Computed values

Task: estimate the rev-vdW-DF2 result for monoclinic PtHf3S4Te4 [P2/m, #10].
Answer: electronic density of states near the Fermi level (within about 0.4 eV) 0.292 states/eV per atom

Task: estimate the DFT-HSE06 result for Ir substituting for Ru in Nb6MoRu [I4/mmm] (1 in 4).
Answer: electronic density of states near the Fermi level (within about 0.4 eV) 0.552 states/eV per atom

Task: estimate the v2-sregTM result for monoclinic RhIrP4 [Pc, #7].
Answer: onset of the high-absorption region (α ≥ 10/μm) 1.570 eV, reflectivity R(λ = 589 nm) 45.56 %, real refractive index (589 nm) 4.910, optical extinction coefficient at a wavelength of 589 nm 1.071, real refractive index (193 nm) 1.962 and optical extinction coefficient at a wavelength of 193 nm 2.455

Q: What does DFT-PBEsol give for Ca5Al4 [C2/m]?
A: The electronic density of states near the Fermi level (within about 0.4 eV) is 0.761 states/eV per atom.

Task: estimate the r2SCAN+rVV10 result for a Cd dopant on a Li site (site 1 of 2) in wurtz-kesterite ZnLi2GeSe4 (1 in 8).
Answer: ΔE_sub 2.18 eV

Q: What does DFT-r2SCAN give for a neutral Ga-on-Si antisite in Pt2GaSi [P21/m] (32-atom cell)?
A: The electronic density of states near the Fermi level (within about 0.4 eV) is 0.225 states/eV per atom.

Q: What does SG4 give for an isolated sheet of rhombohedral Po2Bi2S [R-3m, #166] (2 layers)?
A: The IP is 4.64 eV.

Q: What does DFT-r2SCAN give for a (11-20)-oriented slab of ZnPt2Ge2 (about 9 Å thick (on the ordered crystal's own axes), with Pd for the outermost Pt)?
A: The work function φ is 4.54 eV.

Task: estimate the HSE12s result for Zn substituting for As in Cu3AsS4 [P-43m] (1 in 8).
Answer: electronic density of states near the Fermi level (within about 0.4 eV) 0.291 states/eV per atom

Q: What does r2SCAN+D3(BJ) give for a P dopant on a S site (site 2 of 2) in orthorhombic SeS [P2_12_12_1, #19] (1 in 16)?
A: The computed widest gap in the density of states around E_F is 0.857 eV and the computed occupied-unoccupied gap is 0.376 eV.

Q: What does MS-B86bl give for the monoclinic ordered In0.5Ga0.5P0.5Sb0.5(010) surface [Cm, #8] (10.6 Å film)?
A: The E_vac − E_CBM is 3.90 eV.

Task: estimate the DFT-HSE06 result for the hexagonal InCa3N3(0001) surface [P6_3/m, #176] (10.0 Å film).
Answer: E_vac − E_CBM 2.78 eV

Task: estimate the DFT-HSE06 result for the orthorhombic Zn5Pd(010) surface [Cmmm, #65] (5.8 Å film) (remark: doubtful).
Answer: electronic density of states near the Fermi level (within about 0.2 eV) 0.319 states/eV per atom

Q: What does r2SCAN+D3(BJ) give for Nb substituting for W in Sr2CaWN4 [Pmn21] (1 in 4)?
A: The ΔE_sub is 1.11 eV.

Q: What does PBEsol+DMFT give for cubic GaInNi6N [F-43m, #216]?
A: The computed electronic band gap is 0.00 eV.

Q: What does DFT-HSE06 give for a neutral interstitial Li atom in trigonal VCrCsCl6 [P312, #149] (27-atom cell) (remark: doubtful)?
A: The computed widest gap in the density of states around E_F is 1.796 eV.

Task: estimate the DFT-HSE06 result for monoclinic In3YLa2Se6 [C2/m, #12].
Answer: ΔE_mix vs. R-3m YInSe2 and R-3m LaInSe2 4.488 meV per atom

Q: What does DFT-r2SCAN give for a N dopant on a C site (site 4 of 8) in trigonal TiSi7C8 [P3m1, #156] (12.5% N) (remark: doubtful)?
A: The net magnetic moment of the simulation cell (spin only) is 0.116 μ_B and the largest single-site spin moment (m_max) is 0.116 μ_B.

Q: What does r2SCAN+D3(BJ) give for a neutral Nb vacancy (site 2 of 2) in Nb2MoVS8 [Pmm2] (24-atom cell)?
A: The electronic density of states near the Fermi level (within about 0.4 eV) is 0.404 states/eV per atom, the near-E_F spin polarization is 18.90 %, the net magnetic moment of the simulation cell (spin only) is 1.305 μ_B and the largest single-site spin moment (m_max) is 0.934 μ_B.

Q: What does r2SCAN+D3(BJ)-ATM give for the tetragonal Li4OBr2(100) surface [I4/mmm, #139] (7.8 Å film)?
A: The surface energy γ is 0.51 J m⁻².

Q: What does SG4 give for the (11-20) surface of K2MgCoH6 [P-3m1] (5.7 Å film) (remark: doubtful: it includes the strain energy of another functional's geometry)?
A: The surface energy γ is 0.26 J m⁻².

Task: estimate the DFT-r2SCAN result for a vanadium dopant on a Pt site in triclinic PtCuF6 [P-1, #2] (1 in 6).
Answer: net magnetic moment of the simulation cell (spin only) 5 μ_B

Task: estimate the DFT-PBEsol result for monoclinic Mo8W2Ta [C2/m, #12].
Answer: average volume per atom 15.6 Å^3/atom

Q: What does DFT-PBEsol give for the (100) surface of In5As4Sb [Imm2] (8.7 Å film)?
A: The surface energy γ is 0.51 J m⁻².

Task: estimate the DFT-r2SCAN result for SnGePb3Si3 [Cm].
Answer: computed electronic band gap 0.00 eV

Q: What does DFT-r2SCAN give for BaSr2FeSn2O9 [P-3m1]?
A: The E_form is -2.35 eV atom⁻¹.

Q: What does DFT-HSE06 give for the monoclinic W8Ta2Ti(100) surface [C2/m, #12] (15.6 Å film)?
A: The work function φ is 4.03 eV.

Task: estimate the DFT-PBEsol result for monoclinic ordered LaAl0.75In0.25Se2 [Cm, #8].
Answer: E_form -1.38 eV atom⁻¹

Task: estimate the PET-OMat-S (machine-learned potential) result for rhombohedral In7Au2Ba3 [R-3m, #166].
Answer: E_form -0.47 eV atom⁻¹

Q: What does r2SCAN+rVV10 give for an Au dopant on a Fe site (next to 8 Fe) in cubic Fe3Si [Fm-3m, #225] (1 in 24)?
A: The electronic density of states near the Fermi level (within about 0.4 eV) is 0.729 states/eV per atom, the near-E_F spin polarization is -43.72 %, the net magnetic moment of the simulation cell (spin only) is 50.75 μ_B and the largest single-site spin moment (m_max) is 2.690 μ_B.

Q: What does DFT (LDA) give for the (001) surface of Ca4Rh2Zn3 [C2/m] (13.1 Å film) (remark: doubtful: it includes the strain energy of another functional's geometry)?
A: The surface energy γ is 0.80 J m⁻².

Task: estimate the vdW-DF-C09 result for Hg substituting for Al in Mg4AlSn [P4/mmm] (1 in 4).
Answer: electronic density of states near the Fermi level (within about 0.4 eV) 0.329 states/eV per atom